Calculated properties

When Mo₃Nb₄Ti (No. 166) is calculated with DFT-PBEsol, the compression modulus is 206 GPa.
When a neutral missing Cu atom in CuNb₂Te₄ (No. 6) (Cu-rich) is calculated with r2SCAN+rVV10, the defect formation enthalpy ΔH_f is 0.1 eV.
When O₃ScV (No. 73) is calculated with DFT (r2SCAN), the G is 86 GPa and the Young's modulus of elasticity is 226 GPa.
We ran r2SCAN+rVV10 with the gap of HSE06, with independent particles on SbTe2Se6 (P-1) and found that its thin-film extinction coefficient (k) at λ = 193 nm is 1.44 and its film RI at 193 nm is 1.54.
When a (111) slab of AsAu₂P₂ (No. 12) is calculated with DFT (r2SCAN), the γ_surf is 0.7 J m⁻².
We ran hybrid DFT (HSE06) on Sm2O2(CN2) (P-3m1) (remark: 4f levels left out) and found that its computed direct band gap is 5.05 eV.
When Cd₅OS₄ (No. 119) is calculated with hybrid DFT (HSE06), the computed band-gap energy is 1.8 eV.
We ran hybrid DFT (HSE06) on Lu2TeO6 (P42/mnm) and found that its computed direct band gap is 4.70 eV, its computed band gap with SOC is 4.71 eV, its ρ is 8.10 g/cc and its energy relative to the most stable decomposition products is 52 meV per atom.
We ran rev-vdW-DF2 on Bi₂Te (No. 164) and found that its average volume per atom is 35 Å3/atom.
We ran r2SCAN, from the Fermi surface on B₂Cr₅P (No. 140) and found that its average Drude plasma frequency is 2.81 eV.
When C₄Sc₂Zr₃ (No. 12) is calculated with DFT (r2SCAN) (remark: the magnetic order is undecided), the largest local moment is 0.04 μ_B, the μ_0M_s is 0.04 T and the spin polarization ratio at the Fermi energy (absolute value) is 40 %.
When a (010) slab of HfTe₅ (No. 63) is calculated with r2SCAN+rVV10, the γ_surf is 0.1 J m⁻².
When a (132) slab of Cd₂S₃Zn (No. 44) is calculated with r2SCAN+rVV10, the γ_surf is 0.6 J m⁻².
When a (11-20) slab of MgRh₄Sc₃ (No. 166) is calculated with DFT (r2SCAN), the γ_surf is 1.8 J m⁻².
We ran HSE06, of the electrons alone, at long wavelengths on Ca₃O₈V₂ (No. 12) and found that its birefringence Δn is 0.065 and its index of refraction is 1.852. As measured, Ca3O8V2 (R3c) has a refractive index of 1.89 (single crystal, about 2% Nd).
When In₃Mg₂Y (No. 123) (spin-orbit: if heavy) is calculated with r2SCAN with the coupling to phonons, the r2SCAN electronic specific heat coefficient γ, including any spin-orbit correction is 8.07 mJ/(mol K²).
When Cd₂HgS₃ (No. 36) is calculated with DFT (r2SCAN), the magnetization M is 0.0 Bohr magnetons per atom.
We ran r2SCAN+U on Mn2FeCr3O8 (R-3m) and found that its magnetization M is 0.0 Bohr magnetons per atom. When MnFe0.5Cr1.5O4 (alloy, Fd-3m) is measured, the saturation moment per atom is 0.11 μB.
When CdIn2GeN4 (I-42m) is calculated with AMSET without the carriers' screening of phonons (r2SCAN's bands fitted to HSE06's, with spin-orbit coupling), the AMSET hole drift mobility at T = 600 K is 10 cm²/(V s), the p-type PF_max (AMSET, 600 K) is 20.3 μW/(cm K²), the AMSET thermopower at 600 K for 10¹⁹ cm⁻³ hole doping is 506 μV/K, the maximum p-type thermoelectric figure of merit at 600 K (assumed κ_L) is 0.75, the hole mobility μ_h at 600 K along the second-highest-mobility axis (AMSET) is 10 cm²/(V s) and the polar optical phonon scattering rate of holes in the pure crystal at 600 K is 127.8 per ps.
We ran Boltzmann equation in r2SCAN+rVV10 on Ba₂S₄Th (No. 55) and found that its coherence fraction κ_C/(κ_P + κ_C) at 300 K in vdW-corrected r2SCAN is 2.86 %, its highest-to-lowest directional ratio of lattice thermal conductivity κ_l at 300 K obtained by solving the BTE with r2SCAN force constants is 1.84, its smallest principal value of the lattice thermal conductivity tensor at 300 K from the Boltzmann transport equation with r²SCAN is 2.72 W m⁻¹ K⁻¹, its mean relative phonon linewidth at 300 K (dispersion-corrected r2SCAN) is 1.5 % and its average κ_L at 300 K (BTE, r2SCAN) is 3.55 W m⁻¹ K⁻¹.
When Os (No. 194) is calculated with time-dependent r2SCAN, the TDDFT principal electron energy-loss peak position is 31.8 eV.
We ran DFT (r2SCAN) on CoH₃Zr (No. 63) and found that its magnetization M is 0.0 Bohr magnetons per atom.
When Al₂CO (No. 166) is calculated with DFT (r2SCAN), the G is 137 GPa and the Young's modulus of elasticity is 335 GPa.
We ran DFT (r2SCAN) on C₂In₂Nb₃Ta (No. 156) and found that its G is 106 GPa and its Young's modulus of elasticity is 264 GPa.